DFT results

| Compound | Space group | Case | Method | Remark | Result |
|---|---|---|---|---|---|
| Mn-Fe-Co-Ni compound MnFe₄Co₄Ni | P4mm | +3% uniaxial deformation along [110], cell otherwise fixed | DFT (PBEsol) | - | density of states within about 0.2 eV of the Fermi level 1.269 states/eV per atom; spin polarisation near the Fermi level -14.30 %; largest spin moment on one atom 2.435 μB; energy relative to the unstrained cell 6.730 meV/atom; uniaxial stress, positive in tension 6.729 GPa |
| Ru-Pt-Mn compound Ru₅Pt₄Mn | P4/mmm | in the Fe₅Pt₄Mn lattice | DFT (r2SCAN) | - | density of states within about 0.2 eV of the Fermi level 1.182 states/eV per atom |
| A15 AuV₃ | Pm3̄n | - | DFT (r2SCAN) | - | density of states within about 0.2 eV of the Fermi level 1.595 states/eV per atom |
| chromium cobalt germanide Cr₂CoGe | P4/mmm | - | DFT (r2SCAN) | - | density of states within about 0.2 eV of the Fermi level 0.878 states/eV per atom; mean Fermi velocity 2.252 10⁵ m/s |
| Fe-Co-Pd-Ni compound Fe₂CoPdNi₄ | P4/mmm | - | DFT (r2SCAN) | - | density of states within about 0.2 eV of the Fermi level 0.595 states/eV per atom; spin polarisation near the Fermi level -53.26 %; largest spin moment on one atom 3.310 μB; orbital moment of the most magnetic element 0.054 μB |
| TiNb9 | P4/mmm | - | MS-B86bl | - | density of states within about 0.2 eV of the Fermi level 1.631 states/eV per atom |
| barium scandium bismuth nitride Ba₂ScBiN₆ | P4/mmm | ε_[110] = +0.8%, uniaxial | HISS | - | density of states within about 0.2 eV of the Fermi level 0.585 states/eV per atom; energy relative to the unstrained cell -0.894 meV/atom; uniaxial stress, positive in tension -0.965 GPa |
| CsCl-type CoSi | Pm3̄m | - | DFT-LDA | - | density of states within about 0.2 eV of the Fermi level 0.992 states/eV per atom; mean Fermi velocity 2.525 10⁵ m/s; spin polarisation near the Fermi level -38.16 %; largest spin moment on one atom 0.306 μB |
| ScIrCoGe | F-43m | at 20 GPa | DFT (r2SCAN) | - | density of states within about 0.2 eV of the Fermi level 0.263 states/eV per atom; mean Fermi velocity 5.341 10⁵ m/s; spin polarisation near the Fermi level 90.76 %; largest spin moment on one atom 1.174 μB |
| TiTe3 | P4/mmm | +2% biaxial strain in the (110) plane | hybrid DFT (HSE06) | - | density of states within about 0.2 eV of the Fermi level 0.288 states/eV per atom; spin polarisation near the Fermi level 22.17 %; largest spin moment on one atom 1.630 μB |
| calcium scandium gold sulfide Ca₂ScAuS₆ | Fm3̄m | - | hybrid DFT (HSE06) | - | density of states within about 0.2 eV of the Fermi level 0.233 states/eV per atom |
| MnNiSi | P63/mmc | at 6 GPa | hybrid DFT (HSE06) | - | density of states within about 0.2 eV of the Fermi level 0.246 states/eV per atom; spin polarisation near the Fermi level -26.32 %; largest spin moment on one atom 3.974 μB |
| Ru₂Co₂GeSi | P4mm | - | WC | - | density of states within about 0.2 eV of the Fermi level 1.110 states/eV per atom; spin polarisation near the Fermi level -3.38 %; largest spin moment on one atom 0.968 μB |
| MgFe2B2 | I4/mmm | - | DFT (PBEsol) | not the ground state | density of states within about 0.2 eV of the Fermi level 0.476 states/eV per atom; spin polarisation near the Fermi level -52.03 %; shear modulus (Hill average) 87.76 GPa; Young's modulus (Hill average) 230.4 GPa; elastic constant C11 262.5 GPa; elastic constant C12 217.6 GPa |
| Ni-Pt-Cu compound Ni₃Pt₄Cu | P4/mmm | pressure: 2.5 GPa | DFT (PBEsol) | - | density of states within about 0.2 eV of the Fermi level 1.347 states/eV per atom; spin polarisation near the Fermi level -40.44 %; largest spin moment on one atom 0.711 μB |
| Ti3NbC2N2 | R-3m | - | DFT (r2SCAN) | - | density of states within about 0.2 eV of the Fermi level 0.362 states/eV per atom |
| lanthanum germanide LaGe₃ | P6₃/mmc | - | DFT (PBEsol) | doubtful | density of states within about 0.2 eV of the Fermi level 0.369 states/eV per atom |
| tin carbide Sn₃C₂ | I4̄m2 | - | DFT-LDA | doubtful | density of states within about 0.2 eV of the Fermi level 0.359 states/eV per atom |
| W₂TaS₄Se₂ | P3m1 | (0001) biaxial strain, ε = +2.25% | rMGGAC | doubtful: the result may have an error that comes from the set-up or the analysis | density of states within about 0.2 eV of the Fermi level 0.269 states/eV per atom |
| Sr-Cu-Al compound Sr₂Cu₂Al | R3̄m | (0001) biaxial strain, ε = -2.4% | hybrid DFT (HSE06) | - | density of states within about 0.2 eV of the Fermi level 0.507 states/eV per atom |
| PtAg | R-3m | - | vdW-DF-cx | - | density of states within about 0.2 eV of the Fermi level 0.722 states/eV per atom; mean Fermi velocity 5.056 10⁵ m/s |
| Cr3Si-type AlNb₃ | - | ε_[001] = -0.5%, uniaxial | hybrid DFT (HSE06) | - | density of states within about 0.2 eV of the Fermi level 1.122 states/eV per atom; energy relative to the unstrained cell -1.410 meV/atom; uniaxial stress, positive in tension 1.438 GPa |
| Ti5WCo4 | P4/mmm | at 10 GPa | DFT (PBEsol) | - | density of states within about 0.2 eV of the Fermi level 0.989 states/eV per atom |
| calcium cobalt platinum nitride Ca₂CoPtN | P4/mmm | - | HSEsol | - | density of states within about 0.2 eV of the Fermi level 0.190 states/eV per atom; shear modulus (Hill average) 50.93 GPa; Young's modulus (Hill average) 130.8 GPa; elastic constant C11 157.4 GPa; elastic constant C12 37.34 GPa; elastic constant C13 54.00 GPa |
| La2PdAs2 | P63/mmc | at 1.5 GPa | AM05 | - | density of states within about 0.2 eV of the Fermi level 0.229 states/eV per atom |
| Sc6ZrTa | Pmm2 | - | rSCAN | - | density of states within about 0.2 eV of the Fermi level 1.350 states/eV per atom |
| Hf-Al-Ga compound HfAl₂Ga₆ | P6/mmm | - | DFT (r2SCAN) | doubtful: the k-mesh, or the interpolation on it, may be too coarse | density of states within about 0.2 eV of the Fermi level 0.386 states/eV per atom |
| Ba-Cu-Zn compound BaCuZn₂ | Cmcm | - | rSCAN | - | density of states within about 0.2 eV of the Fermi level 0.458 states/eV per atom |
| Sr-Ca-Al compound Sr₂CaAl₇ | P4̄m2 | - | OFR2 | doubtful | density of states within about 0.2 eV of the Fermi level 0.336 states/eV per atom |
| Ru-Al compound Ru₂Al₃ | I4/mmm | pressure: 5 GPa | DFT (PBEsol) | - | density of states within about 0.2 eV of the Fermi level 0.257 states/eV per atom |
| FeRh2Ga3 | P4/mmm | on the lattice of FeRh2Al3 | vdW-DF-cx | - | density of states within about 0.2 eV of the Fermi level 0.415 states/eV per atom |
| Ir-Pt-Ni compound Ir₂PtNi | P4/mmm | - | vdW-DF2 | - | density of states within about 0.2 eV of the Fermi level 1.271 states/eV per atom; mean Fermi velocity 3.649 10⁵ m/s |